Calculated properties

When substitutional Sc on the Mo site (Sc_Mo) (site 2 of 4) in Mo4SSeTe6 [P1, #1] (1 out of 16) is calculated with r2SCAN+rVV10, the computed gap between filled and empty levels is 0.000 eV.